crystal, space group, case, functional, remark, result
NaScAs₂O₇, C2, "point defect V_As⁰, 33-atom cell", r2SCAN, -, total spin moment m_s of the cell 1 Bohr magnetons; maximum spin magnetic moment on a single atom 0.380 Bohr magnetons
PtNi3O6, R3, "neutral Pt-on-Ni antisite (site 2 of 3), 40-atom cell", r2SCAN+rVV10, -, total spin moment m_s of the cell 4 Bohr magnetons; maximum spin magnetic moment on a single atom 1.634 Bohr magnetons
Li₂MnSnSe₄, I4̄, "point defect Ag_Mn, 1 in 4", r2SCAN, "doubtful: the moment doesn't fit the electron count, so bands are partly filled on this k-mesh", total spin moment m_s of the cell 4.592 Bohr magnetons; maximum spin magnetic moment on a single atom 4.412 Bohr magnetons
Y₃RuO₇, C222₁, "point defect Zr_Y (6-fold site), 1 in 12", PBEsol, not the ground state, total spin moment m_s of the cell 11 Bohr magnetons; maximum spin magnetic moment on a single atom 1.568 Bohr magnetons
zinc hexafluorostannate, R3̄, "point defect In_Sn, 1 in 4", r2SCAN, -, total spin moment m_s of the cell 1 Bohr magnetons; maximum spin magnetic moment on a single atom 0.122 Bohr magnetons
Fr₂CdTe₂, Ibam, "point defect Cu_Cd, 1 in 6", r2SCAN+D3(BJ), -, total spin moment m_s of the cell 1 Bohr magnetons; maximum spin magnetic moment on a single atom 0.279 Bohr magnetons
Ba₃CaF₈, I4/mmm, "point defect V_Ba⁰ (site 1 of 2), 24-atom cell", PBEsol, doubtful: it relaxed to a cell whose proportions differ from the given one's by over 8%, total spin moment m_s of the cell 2 Bohr magnetons; maximum spin magnetic moment on a single atom 0.109 Bohr magnetons
Ba₂LaTaO₆, R3̄, "point defect Lu_Ta, 1 in 4", MGGAC, "doubtful: the moment doesn't fit the electron count, so bands are partly filled on this k-mesh", total spin moment m_s of the cell 1.654 Bohr magnetons; maximum spin magnetic moment on a single atom 0.192 Bohr magnetons
barium indium oxide, C2/c, "point defect V_Ba⁰ (site 2 of 2), 36-atom cell", PBEsol, "doubtful: the moment doesn't fit the electron count, so bands are partly filled on this k-mesh", total spin moment m_s of the cell 1.875 Bohr magnetons; maximum spin magnetic moment on a single atom 0.533 Bohr magnetons
Mg₂InPN₄, Pmn2₁, "point defect Hg_In, 1 in 8", PBEsol, doubtful, total spin moment m_s of the cell 0.315 Bohr magnetons; maximum spin magnetic moment on a single atom 0.052 Bohr magnetons
nickel(II) selenite, Pnma, "point defect V_O⁰ (3-fold site), 40-atom cell", r2SCAN, not the ground state, total spin moment m_s of the cell 16 Bohr magnetons; maximum spin magnetic moment on a single atom 1.707 Bohr magnetons
LaNiO₃, R3̄c, "point defect H_O, 1 in 24", HSE06, doubtful, total spin moment m_s of the cell 9 Bohr magnetons
nickel(II) metavanadate, Amm2, "point defect N_O (2-fold site), 16.7% N", PBEsol, -, total spin moment m_s of the cell 3 Bohr magnetons; maximum spin magnetic moment on a single atom 1.621 Bohr magnetons
Ti3IrRh2, P4/mmm, "Mn substituting for Ti (next to 4 Ir, 4 Rh and 4 Ti), 1 in 12", r2SCAN, doubtful, total spin moment m_s of the cell 2.486 Bohr magnetons
Ti₄Rh₃Co, P4/mmm, "vanadium-on-Ti substitution (13-fold site), 1 in 16", r2SCAN+rVV10, doubtful, total spin moment m_s of the cell 4.912 Bohr magnetons
NaCuZr₂F₁₁, P1̄, "point defect Zrᵢ⁰, 30-atom cell", r2SCAN+rVV10, -, total spin moment m_s of the cell 0.000 Bohr magnetons; maximum spin magnetic moment on a single atom 0.000 Bohr magnetons